formula & case & method & remark & result \\
\hline
GeSe2 glass & one H2O molecule & transition-state theory on r²SCAN on r²SCAN+rVV10 geometries & not checked against measurements; a learned potential made the glass; uncertain by an order of magnitude or more; a real film may be far more permeable; in some cells a lower path may be missing, or the top is approximate, as no saddle converged, or one of the path's saddles is unconfirmed, so the barrier may be too low & base-10 logarithm of the dilute-gas permeability P in mol/(m s Pa) at 200 °C, median across 5 cells -17.7; base-10 logarithm of the dilute-gas permeability P in mol/(m s Pa) at 400 °C, median across 5 cells -16.8 \\
silicon-rich hydrogenated amorphous silicon nitride (SiN:H) with 13% H (modelled as Si52N56H16) & one H2 molecule & transition-state theory on r²SCAN+rVV10 & not checked against measurements; the glass is a bond-switching model; uncertain by an order of magnitude or more; a real film may be far more permeable; in some cells what the saddle joins is unconfirmed, or a lower path may be missing, or the top is approximate, as no saddle converged & base-10 logarithm of the dilute-gas permeability P in mol/(m s Pa) at 25 °C, median across 5 cells -42.2; base-10 logarithm of the dilute-gas permeability P in mol/(m s Pa) at 200 °C, median across 5 cells -31.5; base-10 logarithm of the dilute-gas permeability P in mol/(m s Pa) at 400 °C, median across 5 cells -26.1 \\
amorphous HfAl2O5 & one Ar atom, at one cell's bottleneck, in a ring of 4 Al, 1 Hf and 5 O atoms, centred 0.97 Å from the nearest atom of the undisturbed glass, closest contact Ar to Al 2.41 Å & transition-state theory on r²SCAN+rVV10 & not checked against measurements; a learned potential made the glass; bonds of the glass change; a lower path may be missing; uncertain by an order of magnitude or more; a real film may be far more permeable & log10 permeability coefficient (mol m⁻¹ s⁻¹ Pa⁻¹) for that cell at 25 °C, dilute gas -103.6; log10 permeability coefficient (mol m⁻¹ s⁻¹ Pa⁻¹) for that cell at 200 °C, dilute gas -70.6; log10 permeability coefficient (mol m⁻¹ s⁻¹ Pa⁻¹) for that cell at 400 °C, dilute gas -53.9 \\